formula  symmetry  system  theory  remark  result
Mg8LaSb6  R-3  (11-20) surface, 8.1 Å film  SCAN+rVV10  -  workfunction 4.1 eV
(10-11) CuCo4 surface  R-3m  d_slab = 8.5 Å  DFT-LDA  doubtful: it includes the strain energy of another functional's geometry  surface energy γ 3.3 J/m^2
ordered ScAs0.5Sb0.5  R-3m  -  HSEsol  -  calculated VBM–CBM gap 0.0 eV
Y3PtPd2In3  P31m  neutral Y vacancy, 27-atom cell  r2SCAN meta-GGA  -  average outward breathing displacement of the defect's nearest neighbours -0.047 angstrom; greatest distance moved by any host atom 0.372 angstrom
ordered Hf0.5Zr0.5S2  -  neutral Zr-site vacancy in a sheet, supercell size: 24 atoms  r2SCAN meta-GGA  -  electron affinity (EA) 5.2 eV
PtIr5  P4/mmm  -  HSE06 hybrid DFT  -  density of states N(E) averaged over approximately E_F ± 0.2 eV 0.785 states/eV per atom
(101) L10 CuAu surface  -  d_slab = 19.9 Å  DFT-LDA  -  workfunction 5.4 eV
(101) Fe2RuZr3 surface  P4/mmm  d_slab = 6.0 Å  HSE06 hybrid DFT  -  density of states N(E) averaged over approximately E_F ± 0.2 eV 0.341 states/eV per atom; near-E_F spin polarization -0.95 %; largest on-site spin moment 2.740 μ_B
NaMoO2  P-1  -  DFT (PBEsol)  -  density of states N(E) averaged over approximately E_F ± 0.4 eV 0.017 states/eV per atom
NiPt3AgFe5  Pmm2  -  r2SCAN meta-GGA  doubtful: it includes the strain energy of another functional's geometry  formation enthalpy -0.1 eV per atom
La4Zn4SiGe3  Imm2  -  DFT (PBEsol)  -  average volume per atom 22 Å^3/atom
Ag8P  I4/mmm  neutral interstitial H, 27-atom cell, Ag-rich growth conditions  HSE06 hybrid DFT  doubtful: it includes the strain energy of another functional's geometry  ΔE_f 0.7 eV
BiSn3Rh4Sr2  P-4m2  neutral Sr-site vacancy, supercell size: 30 atoms  HSEsol  -  density of states N(E) averaged over approximately E_F ± 0.4 eV 0.420 states/eV per atom
Co3YLa7  P3  neutral antisite Y on the La sublattice (site 3 of 3), supercell size: 33 atoms  DFT (PBEsol)  doubtful: the result may have an error that comes from the set-up or the analysis  average outward breathing displacement of the defect's nearest neighbours 0.039 angstrom
MnFe4Co2Ni  I4/mmm  neutral Ni vacancy, 32-atom cell, from the pure elements  BEEF-vdW  doubtful: it includes the strain energy of another functional's geometry  ΔE_f 1.5 eV
johachidolite AlCaB3O7  -  neutral Ca-site vacancy, supercell size: 48 atoms, reference: pure elements  r2SCAN meta-GGA  -  ΔE_f 11.3 eV
MoO2Cl2  -  F substituting for O (site 2 of 2) in a sheet, 1 in 8  N12  -  total spin magnetic moment of the cell 1 μ_B; largest on-site spin moment 0.366 μ_B
Al10Pt4NbTa  Cmmm  -  r²SCAN+rVV10+SOC  -  average volume per atom 15 Å^3/atom
Zn2Cd2MgO5  Cm  neutral Mg interstitial, supercell size: 30 atoms, reference: pure elements  HSE06 hybrid DFT  doubtful: it includes the strain energy of another functional's geometry  ΔE_f 0.3 eV
Mn4GeS8  R-3m  -  PBEsol+DMFT  -  maximum long-time d-shell magnetic moment in the paramagnetic phase 4.106 μ_B; largest instantaneous d-shell moment m_inst 4.198 μ_B
Al7In6  R-3m  Pb dopant on an In site (16-fold site), 1-in-24 replacement  HSE06 hybrid DFT  -  substitutional energy 0.1 eV
ZnCu2I4  I-42m  -  r2SCAN meta-GGA  -  average volume per atom 31 Å^3/atom
PtCu3Au2La2  Cm  -  PET-MAD-S 1.6 (machine-learned potential)  -  bulk modulus 87 GPa
(110) Pt3Co surface  P4/mmm  d_slab = 7.7 Å  r2SCAN meta-GGA  -  calculated VBM–CBM gap 0.0 eV
In2Sb2Se3Te3  C2/m  2D sheet, 2L  HSE12  -  ionization potential (IP) 5.7 eV
nickel dioxide  R-3m  2D sheet, 1 ML  r²SCAN+D3(BJ)  -  effective mass of electrons 0.99 m_0
InCuPdTi  F-43m  neutral antisite Ti on the Pd sublattice, supercell size: 32 atoms, reference: pure elements  DFT (PBEsol)  -  ΔE_f 1.9 eV
Pd6ScGe2  P-62m  -  DFT (PBEsol)  -  average volume per atom 15 Å^3/atom
(11-20) GaAuHf4N2 surface  P-6m2  d_slab = 6.4 Å  DFT (PBEsol)  -  workfunction 3.4 eV
Au3PdZr2  P4mm  Cd dopant on a Pd site, 1-in-4 replacement  r2SCAN meta-GGA  -  substitutional energy 1.7 eV
BiLaO2Se  P2_1/m  -  SevenNet-l3i5 (machine-learned potential)  -  bulk modulus 69 GPa
(0001) Rh2Sc3 surface  P-3m1  d_slab = 5.5 Å  OFR2  doubtful: it includes the strain energy of another functional's geometry  surface energy γ 1.0 J/m^2